{"formula": "MgHg4S5", "sg": "P3m1", "xc": "optB88-vdW", "remark": "doubtful: the gap is so narrow that the bands may be crossed or inverted", "calculated VBM–CBM gap [eV]": 0.02}
{"formula": "SrTiV2O8", "sg": "P-3m1", "xc": "HSE06", "calculated VBM–CBM gap [eV]": 3.73}
{"formula": "Au3TaTe4", "sg": "P-42m", "case": "-1% (001) biaxial strain", "xc": "r2SCAN-L", "calculated VBM–CBM gap [eV]": 0.00}
{"formula": "Ba3RhC3N3", "sg": "P63/m", "case": "8 GPa", "xc": "PBEsol", "calculated VBM–CBM gap [eV]": 0.43}
{"formula": "LiRhSi2O6", "sg": "R3", "xc": "SOGGA", "calculated VBM–CBM gap [eV]": 2.34}
{"formula": "Ge5C3", "sg": "P-4m2", "xc": "GFN1-xTB (tight binding)", "calculated VBM–CBM gap [eV]": 0.00}
{"formula": "Ga7AlTeSe7", "sg": "P3m1", "case": "+0.5% uniaxial deformation along [1-100]", "xc": "HSE06+D3", "calculated VBM–CBM gap [eV]": 1.51}
{"formula": "MnSiAl2", "sg": "I4/mmm", "xc": "HSE12s", "calculated VBM–CBM gap [eV]": 0.00}
{"formula": "Ba2Al2O5", "sg": "P4/mmm", "xc": "PBE0", "calculated VBM–CBM gap [eV]": 3.40}
{"formula": "C4H8N2O2S", "sg": "P-1", "xc": "LDA", "calculated VBM–CBM gap [eV]": 2.52}
{"formula": "Mg2ZnO3", "sg": "P-3m1", "xc": "AM05", "calculated VBM–CBM gap [eV]": 3.08}
{"formula": "Sb6SeS5", "sg": "P1", "case": "0.5 GPa", "xc": "HSE06+D3(BJ)", "calculated VBM–CBM gap [eV]": 0.00}
{"formula": "NaAuCl4", "sg": "P21/c", "xc": "HSE06@PBE", "calculated VBM–CBM gap [eV]": 2.74}
{"formula": "C10H10Au2Cl2N2S2", "sg": "P-1", "xc": "r2SCAN+D3(BJ)", "calculated VBM–CBM gap [eV]": 2.11}
{"formula": "Zr3Se5Te", "sg": "R3", "case": "-4.5% (0001) biaxial strain", "xc": "HSE06+D3(BJ)", "calculated VBM–CBM gap [eV]": 0.00}
{"formula": "Na2AgTl3S6", "sg": "C2/m", "xc": "PBEsol", "calculated VBM–CBM gap [eV]": 0.16}